Calculated properties

Experiment gives As4Se4 (amorphous) an optical gap of 1.55 eV (298 K, photon energy where absorption coefficient is about 8 cm-1, optical transmission). HSE06 hybrid DFT predicts that monoclinic tetraarsenic tetraselenide (P2<sub>1</sub>/c) has a calculated band gap of 1.79 eV.
HSE06 hybrid DFT predicts that trigonal Sr<sub>3</sub>H<sub>4</sub>S<sub>5</sub> (P-3m1) has a calculated band gap of 4.13 eV.
Experiment gives Mg2GeO4 (spinel, Fd-3m) an optical gap of 5.1 eV (film, spectroscopic ellipsometry). HSE06 hybrid DFT gives orthorhombic magnesium orthogermanate (Imma) a calculated band gap of 4.93 eV.
r2SCAN meta-GGA gives Yb2Pb (P63/mmc) a calculated band gap of 0.00 eV.
r2SCAN meta-GGA gives tetragonal Li<sub>4</sub>Hg (I4/m) a calculated band gap of 0.00 eV.
r2SCAN meta-GGA predicts that HgCrO4 (Cmcm) has a calculated band gap of 1.75 eV.
r2SCAN meta-GGA gives tetragonal sodium thallium silver bromide Na2TlAgBr4 (P4/mmm) a calculated band gap of 0.18 eV.
HSE06 hybrid DFT predicts that cubic Ba<sub>2</sub>YAsO<sub>6</sub> (Fm-3m) has a calculated band gap of 5.37 eV.
r2SCAN meta-GGA predicts that monoclinic LuSiB<sub>3</sub>O<sub>8</sub> (P2<sub>1</sub>/c) has a calculated band gap of 6.33 eV.
HSE06 hybrid DFT predicts that RbErO2 (R-3m) (remark: 4f levels left out) has a calculated band gap of 5.12 eV.
Experimentally, ZnTiO3 (R-3) has a band gap of 3.1 eV. GW (G0W0@r²SCAN) predicts that LiNbO3-type ZnTiO3 (R3c) has a calculated band gap of 4.88 eV.
HSE06 hybrid DFT gives monoclinic Rb<sub>2</sub>Lu<sub>2</sub>HfO<sub>6</sub> (Cm) a calculated band gap of 5.54 eV.